Computed values

InCuAu$_{4}$ (P3m1) by PBEsol → bulk modulus 140 GPa
Ca$_{2}$SrTe$_{3}$ (P$\bar{3}$m1) by LDA → bulk modulus 43 GPa
MoTaCN (P31m) by PET-OMat-S (machine-learned potential) → bulk modulus 296 GPa
TlNa$_{4}$I$_{5}$ (Immm) by PET-MAD-S 1.6 (machine-learned potential) → bulk modulus 17 GPa